Computed values

Within r2SCAN, an In atom (neighbours O at 2.09, 2.11, 2.17, 2.18 and 2.24 Å; nearest metal Ga at 3.10 Å; 2.15 Å from the defect) at an O vacancy (charge +1; the missing O was bonded to 1 In and 2 Ga; nearest metals Ga at 1.8 Å, Ga at 2.0 Å, In at 2.1 Å, Ga at 3.6 Å and Ga at 3.6 Å) in amorphous indium-gallium oxide (1:5 In:Ga) (remark: a learned potential made the glass; this form is never the stable one in HSE06) is found to have a s contribution to the local spin moment in the PAW sphere of 0.017 electrons, a np↑ − np↓ within the atomic PAW sphere of 0.015 electrons and a d component of the site-projected spin magnetisation (PAW sphere) of 0.008 electrons.

Within LAK on r2SCAN geometries, an In atom (neighbours O at 2.08, 2.09, 2.10 and 2.33 Å; nearest metal Zn at 3.01 Å; 1.84 Å from the defect) with the most spin in its sphere at an O vacancy (charge +1; the missing O was bonded to 2 In and 2 Zn; nearest metals In at 1.8 Å, In at 2.1 Å, Zn at 2.2 Å, Zn at 2.3 Å and Ga at 3.4 Å) in a-InGaZnO4 at a low density of 5.24 g/cm³ (remark: a learned potential made the glass; this form is never the stable one in HSE06) is found to have a s contribution to the local spin moment in the PAW sphere of 0.114 electrons, a np↑ − np↓ within the atomic PAW sphere of 0.108 electrons and a d component of the site-projected spin magnetisation (PAW sphere) of 0.000 electrons.

A Ga atom (neighbours O at 1.85, 1.88 and 1.89 Å; nearest metal Ga at 3.04 Å; 1.84 Å from the defect) with the most spin in its sphere at an O vacancy holding one H (charge 0; as H on metal; the missing O was bonded to 2 Ga and 1 Zn; nearest metals Ga at 1.8 Å, Ga at 2.1 Å, Zn at 2.4 Å, Ga at 3.6 Å and Ga at 3.6 Å) in amorphous Ga-Zn oxide (Ga:Zn = 2:1) was studied in r2SCAN (remark: a learned potential made the glass; it may ionize in a larger cell; this form is never the stable one in HSE06), where its s contribution to the local spin moment in the PAW sphere equals 0.186 electrons, its np↑ − np↓ within the atomic PAW sphere equals 0.115 electrons and its d component of the site-projected spin magnetisation (PAW sphere) equals 0.001 electrons.

Within HSE06 on r2SCAN geometries, an O atom (neighbours Ga at 1.81 Å (which has 4 O), Zn at 1.86 Å (2 O), Zn at 1.96 Å (4 O); 5.73 Å from the defect) at an O vacancy holding one H (charge 0; as H on metal; the missing O was bonded to 1 Ga and 2 Zn; nearest metals Ga at 1.8 Å, Zn at 1.9 Å, Zn at 2.1 Å, Zn at 3.0 Å and Ga at 3.4 Å) in amorphous gallium-zinc oxide (1:2 Ga:Zn) (remark: a learned potential made the glass; this form is never the stable one in HSE06) is found to have a s contribution to the local spin moment in the PAW sphere of 0.005 electrons and a np↑ − np↓ within the atomic PAW sphere of 0.044 electrons.